missing O atom with 2 H atoms added, near the boundary of amorphous HfO2 on amorphous InGa3Zn2O8 (0.7 angstroms inside the InGa3Zn2O8 (amorphous) from interface 1) was studied in HSE06 (remark: one site in one model; one charge is only metastable; the glass itself may hold the carrier; the passivant doesn't stay bonded at the defect; includes a wider rearrangement of the stack; this method missed its lab check), where its thermodynamic transition level ε(+4/+2) relative to the valence band maximum of amorphous InGa3Zn2O8 equals 3.04 eV.
Ge_Ga point defect close to the interface of amorphous Al2O3 on amorphous InGa3Zn2O8 (interface 1, depth 0.6 Å into a-InGa3Zn2O8, 4 oxygen neighbors) was studied in TASK (remark: one site in one model; one charge is only metastable; the glass itself may hold the carrier; the same calculation in HSE06 missed its lab check), where its thermodynamic transition level ε(+1/0) relative to the valence band maximum of amorphous InGa3Zn2O8 equals 3.46 eV and its thermodynamic transition level ε(+1/-1) relative to the valence band maximum of amorphous InGa3Zn2O8 equals 2.83 eV.